formula, system, method, remark, "reaction energy to the adsorbed products, relative to the separated reactants [eV]"
amorphous Al2O3 slab terminated by 7.2 F per nm², "reaction HfCl4 → HfCl3* + Cl* at a full inhibitor layer of aniline (bound by aniline → aniline*; 0.9 per nm²), 1.11 nm² of surface per supercell", HSE06-D3(BJ)//r2SCAN+rVV10, not checked against measurements; in the adsorbed product the ligand only bridges to the surface; one patch of a glass that a learned potential made; the slab has a lower form, -1.45